Ba7SiN6 in Pbcn, orthorhombic by DFT-r2SCAN => mean atomic volume 21.5 Å^3/atom